Within r²SCAN+rVV10, LaBi(100) [Fm-3m] grown on TiN(100) [Fm-3m] is found to have a work of separation of 0.881 J/m², a shortest distance across of 2.68 Å and a contact potential of 1.01 eV. Within r²SCAN+rVV10, Zr(0001) [P6_3/mmc] grown on LaRhO3(110) [Pnma] (remark: this method failed a lab check: work of separation) is found to have a work of separation of 5.28 J/m².